Simulation summary

formula	system	theory	remark	result
one Sb atom on free-standing monolayer h-BN with a four-atom hole (one N and its three neighbours)	-	rev-vdW-DF2 on r2SCAN+rVV10 geometries	the same calculation in r2SCAN+rVV10 missed its lab check; the top is a crossing of two electronic states	energy relative to the free atom (at the transition state for passing through) -5.69 eV; energy relative to an adatom on the pristine sheet (at the transition state for passing through) -5.52 eV
tetragonal rutile stannic oxide	Li substituting for Sn	DD-RSH-CAM	the host's gap may be too wide	transition level above valence band (-1/-2) 2.79 eV; transition level below conduction band (-1/-2) 1.35 eV; transition level above valence band (-2/-3) 3.22 eV; transition level below conduction band (-2/-3) 0.93 eV
amorphous form of InGaZnO₄	O atom (bonded to 2 In and 1 Ga; 3.45 Å from the defect) at an O vacancy holding two H (charge 0; as two H on metals; the missing O was bonded to 2 In and 1 Zn; nearest metals In at 2.0 Å, In at 2.4 Å, Zn at 3.2 Å, Ga at 3.3 Å and Ga at 3.6 Å)	r²SCAN	not checked against measurements; a learned potential made the glass; with the core hole its sign may differ	initial-state O 1s binding-energy shift (relative to its element's mean in the defect-free film) -0.06 eV; initial-state O 1s binding-energy shift (relative to the same atom without the defect) -0.05 eV
bare Cu(111) slab	reacted Br2 (split into 2 × Br (on Cu)), coverage 1.14 per nm²	r2SCAN on r2SCAN+rVV10 geometries	other products may be lower	work function with the adsorbate 4.93 eV
the aqueous equilibrium [MoO3F(OH)(H2O)]²⁻ + HF ⇌ [MoO3F2(H2O)]²⁻ + H2O	-	PBE0-D3(BJ)/SMD//B3LYP-D4 with 12 explicit outer waters	not checked against measurements, and ωB97M-V/SMD's mean absolute error on binding constants is 1.8 log units	log10 of the equilibrium constant at 25 °C 6.3
α-quartz SiO₂(0001) surface with 9.7 geminal OH groups per nm²	etch step (*O)Si(OH)3 + H2O(g) → *OH + Si(OH)4(g) (H2O breaking the last Si-O back bond; once the site has reacted with 1 H2O), 1.44 nm² cell	r2SCAN+rVV10	this method missed its lab check on barriers; a higher saddle may lie on the way	activation barrier (from the adsorbed state) 1.43 eV; transition-state energy (relative to the separated reactants) 0.75 eV; reverse barrier (from the adsorbed products) 1.10 eV
crystalline germanium (Fd-3m) with 6.8×10²⁰ cm⁻³ of phosphorus impurities occupying 1.56% of the lattice sites	periodic array of neutral dopants, at the undoped r2SCAN lattice, no spin-orbit coupling, conduction band edge taken at L	r²SCAN	not checked against measurements	shift of the valence band edge on doping (aligned at the host's cores) -0.067 eV; spectral weight kept by the valence band edge 98 %; share of the valence band edge on P 1.2 %; shift of the conduction band edge on doping (aligned at the host's cores) -0.093 eV; spectral weight kept by the conduction band edge 96 %; share of the conduction band edge on P 2.1 %
gaseous Be(NH2)2	-	PBE0-D3(BJ)	-	Be-N distance (centre to ligand) 1.507 Å; intrinsic atomic orbital charge on the central Be 1.57 e; Bader charge on the central Be 1.71 e
gaseous NiCl(NH2)⁺	doublet, cation of: amidochloronickel	PBE0-D3(BJ)//ωB97X-D3(BJ)	a ground state's spin is unsure	electronic energy of the quartet relative to the doublet -0.02 eV
Mo at the coincidence interface of Ru(0001) with Ti-terminated TiN(111)	one solute atom per 1.01 nm², matched at 16:13 surface cells, rotated by 13.9°, TiN strained by 0.3% and 0.3%	PBEsol	the same calculation in r2SCAN missed its lab check; an idealized interface, with no sites tried inside the TiN; the conductor would break within itself first	Rice-Wang change in the work of separation per solute atom (negative if embrittling) (solute on the TiN fracture surface) 2.50 eV
silicon	substitutional Mo dopant, net spin 2 μB at charge 0 and 1 μB at charge -1	HISS	one charge would lose its carrier to a band; such values missed their lab check	vertical emission energy if radiative (hole capture at charge -1) 1.38 eV
MoOI₄ on Mo(321)	-	rev-vdW-DF2	this method missed its lab check; some starts fell apart, so it may be short-lived	adsorption energy (negative if bound) -8.48 eV; formation energy (against Mo(s), HI(g), H2O(g) and H2(g)) -9.46 eV
Br + Xe system (two neutral atoms in free space)	lowest electronic state found, spin-unrestricted	scalar-relativistic r2SCAN	-	net number of unpaired spins (0.7 Å apart) 1; net number of unpaired spins (0.8 Å apart) 1; net number of unpaired spins (0.9 Å apart) 1; net number of unpaired spins (1 Å apart) 1; net number of unpaired spins (1.1 Å apart) 1; net number of unpaired spins (1.2 Å apart) 1
scission of surface-bound CCHCC into surface-bound CCHC and a carbon adatom on Ir(211)	-	harmonic transition-state theory on RPBE//rev-vdW-DF2	-	log10 of the forward rate constant in s⁻¹ (200 °C) -2.4; log10 of the forward rate constant in s⁻¹ (300 °C) 0.3; log10 of the forward rate constant in s⁻¹ (400 °C) 2.2; log10 of the backward rate constant in s⁻¹ (300 °C, per site at unit coverages) -3.4
wet-etch step in which HF in water breaks the Ge-O bond of the GeO₂ cluster model GeCl₂(OH)-OGeH₃	3 further explicit waters, etchant at 1 mol/L, associative path	LC-ωPBE-D3(BJ)/SMD//B3LYP-D4	this method missed its lab check; the vibrations don't confirm a saddle	Gibbs energy of the third transition state relative to the separated reactants (Ge-O breaks, 25 °C) 42.5 kJ/mol
S + Cs system (two neutral atoms in free space)	lowest electronic state found, relative to the separate atoms	scalar-relativistic PBE0	not checked against measurements	interaction energy (1.2 Å apart) 79.63 eV; interaction energy (1.3 Å apart) 53.51 eV; interaction energy (1.4 Å apart) 35.47 eV; interaction energy (1.5 Å apart) 23.35 eV; interaction energy (1.6 Å apart) 15.23 eV; interaction energy (1.8 Å apart) 5.858 eV